Q: What does HSE06 on r²SCAN geometries give for an In atom (neighbours O at 2.02, 2.04, 2.16, 2.21 and 2.41 Å; nearest metal Ga at 3.11 Å; 4.9 Å from the defect) at an O vacancy (charge +1; the missing O was bonded to 1 In and 3 Zn; nearest metals In at 2.1 Å, Zn at 2.1 Å, Zn at 2.4 Å, Zn at 3.0 Å and Zn at 3.1 Å) in amorphous InGaZnO4 of low density (4.75 g/cm³) (remark: a learned potential made the glass; it may ionize in a larger cell; this form is never the stable one in HSE06)?
A: The s-orbital spin population in the atom's PAW sphere is 0.004 electrons, the atomic p spin population (PAW sphere) is 0.003 electrons and the local d spin magnetization in the PAW sphere is 0.001 electrons.